| compound | symmetry | system | theory | remark | result | measured |
|---|---|---|---|---|---|---|
| ScYB₄ | P6/mmm | - | r2SCAN meta-GGA | - | phonon-limited in-plane resistivity ρab at room temperature 11.53 μΩ-cm; 300 K lattice-scattering resistivity along c 12.72 μΩ-cm; electron-phonon coupling constant λ 0.365; electron mean free path (EMFP) at room temperature 10.95 nm | - |
| TaZr₃C₂N₂ | R3̄m | (0001) in-plane biaxial strain of +1.5% | HSE06 hybrid DFT | - | DOS within ~0.2 eV of EF 0.265 states/eV per atom; ΔE vs. the undeformed cell 8.812 meV/atom; average in-plane normal stress (+ tensile, − compressive) 7.827 GPa | - |
| chalcopyrite cadmium germanium phosphide | I4̄2d | uniaxially strained by -0.5% along [001] | optB88-vdW | - | frequency of the lowest Γ-point optical mode (negative values denote imaginary frequencies) 59.89 cm^-1 | - |
| InV₂ | I4/mmm | - | DFT (PBEsol) | - | frequency of the lowest Γ-point optical mode (negative values denote imaginary frequencies) 163.7 cm^-1 | - |
| SnInY₂ | Amm2 | - | HSE06 hybrid DFT | - | calculated bandgap energy 0.0 eV | - |
| SnRuSc₂ | P4/mmm | - | DFT (PBEsol) | - | mean ρ0 × λ over crystal directions 21.29 10⁻¹⁶ Ω m²; product of resistivity and electron mean free path in the ab plane 23.32 10⁻¹⁶ Ω m²; c-axis resistivity scaling figure of merit (ρ0λ) 18.15 10⁻¹⁶ Ω m²; Poisson's ratio (Hill) 0.325; longitudinal wave velocity of the polycrystalline aggregate 4.581 km/s; polycrystalline shear wave velocity 2.331 km/s | - |
| Zn₃Se₂Te | I4̄m2 | - | Stillinger-Weber (force field) | - | elastic constant C44 33.68 GPa; Poisson's ratio (Hill) 0.316; longitudinal wave velocity of the polycrystalline aggregate 4.629 km/s; polycrystalline shear wave velocity 2.401 km/s; θD from elastic constants 274.6 K | - |
| LiNbO3-type zinc metatitanate | R3c | uniaxial strain ∥ [0001]: -4.5%, transverse dimensions constant | r2SCAN meta-GGA | - | static relative permittivity 35 | unstrained ZnTiO3 (R-3): static permittivity = 21 (ceramic, microwave frequency) |
| GaAl3P3Sb | Cm | at 4 GPa | optB88-vdW | - | mean atomic volume 22 A^3/atom | - |
| TaRh2B4 | Immm | +1.5% uniaxial strain along [001], other dimensions held | SevenNet-0 (machine-learned potential) | doubtful: it relaxed to a cell whose proportions differ from the given one's by over 8% | frequency of the lowest Γ-point optical mode (negative values denote imaginary frequencies) -162.9 cm^-1 | - |
| Cu₂BeCl₄ | I4̄2m | - | GFN1-xTB (tight binding) | - | frequency of the lowest Γ-point optical mode (negative values denote imaginary frequencies) 77.60 cm^-1 | - |
| ScZrIn | I4mm | - | N12 | - | DOS within ~0.2 eV of EF 0.706 states/eV per atom; avg. Fermi velocity vF 3.467 10⁵ m/s | - |
| VNa₃S₃Se | R3m | - | DSH | - | calculated smallest valence-to-conduction band gap at the same k-point 5.701 eV | - |
| Mg2ScZn6 | P6/mmm | - | DFT (PBEsol) | without LO-TO splitting | highest Γ-point phonon frequency 217 cm^-1 | - |
| PbGeSi3 | R3m | - | HSE06 hybrid DFT | - | heat of formation 0.3 eV/atom | - |
| BiCo₄In₄Sb₃ | P4̄3m | uniaxially strained by -1% along [110] | PET-OMat-S (machine-learned potential) | - | mean atomic volume 20 A^3/atom | - |
| yttrium niobate | P2/c | - | PET-OMat-S (machine-learned potential) | without LO-TO splitting | highest Γ-point phonon frequency 774 cm^-1 | YNbO4 (M fergusonite (monoclinic), C2/c): highest zone-centre phonon = 815 cm⁻¹ (powder, Raman-active modes only, Raman spectroscopy) |
| Pd3Ag2AuO6 | P2/m | - | DFT-LDA | - | heat of formation -0.6 eV/atom | - |
| CuRh₂Nb | P4/mmm | - | WC | - | DOS within ~0.2 eV of EF 0.243 states/eV per atom; avg. Fermi velocity vF 4.945 10⁵ m/s | - |
| AlSbO₂ | C2/m | - | r2SCAN meta-GGA | - | mean atomic volume 13 A^3/atom | - |
| H2InCl5 | P1 | - | HSE06+D3(BJ) | - | heat of formation -0.9 eV/atom | - |
| Li₃La₂Ca | P4/mmm | - | SevenNet-0 (machine-learned potential) | without LO-TO splitting | highest Γ-point phonon frequency 261 cm^-1 | - |
| tin(IV) sulfide | P2₁ | - | r2SCAN meta-GGA | - | density 3.375 g/cm³; average nearest-neighbor distance 2.408 Å; a 6.128 Å; b 10.50 Å; lattice parameter c 6.350 Å; conventional-cell β 118.2 ° | SnS2 (hexagonal, P-3m1): density = 4.5 g/cm³ |
| ordered Cd₀.₅Hg₀.₅S | C2 | (010) in-plane biaxial strain of -1.2% | DFT (PBEsol) | doubtful | ⟨ε∞⟩ 9.728; direction-averaged n(0) 3.119 | - |